Calculated properties

| formula | space group | system | experiment | method | result |
|---|---|---|---|---|---|
| rutile-type O2Si | - | - | O2Si (amorphous): electron mass 0.5 m_e (film, tunnelling effective mass, thermally grown thin oxide, Fowler-Nordheim tunnelling) | TASK | electron effective mass m* 0.47 mₑ |
| Ni3O2 | R-3m, No. 166 | - | - | PET-OMAD-S (machine-learned potential) | mean atomic volume 10.9 Å3/atom |
| AlCTi2 MAX phase | P63/mmc, No. 194 | -0.75% isotropic strain within the (0001) plane | - | PBE | mean atomic volume 13.8 Å3/atom |
| zinc-blende SnC | F-43m | - | - | PBEsol | directionally averaged hole effective mass (harmonic mean) 0.178 mₑ; Voigt–Reuss–Hill shear modulus 88.22 GPa; aggregate Young's modulus Y (VRH) 217.4 GPa; c11 210.5 GPa; c12 97.61 GPa |